First-principles data

With RPBE//r2SCAN+rVV10, we obtain for the etch step (*O)3Si(CH3) + HF(g) + H2O(g) → (*O)3SiF + CH4(g) + H2O(g) (HF replacing CH3, with H2O as the proton's relay) on α-cristobalite SiO2(101) surface with 4.9 single silanols/nm² (1.63 nm² cell) (remark: r2SCAN+rVV10 missed its lab check on barriers; a higher saddle may lie on the way; a lower path may exist; other bonds change too) a barrier height ΔE‡ above the adsorbed pre-reaction complex of 2.47 eV, an E(TS) − E(separated reactants) of 1.70 eV and a reverse barrier from the adsorbed products of 3.14 eV.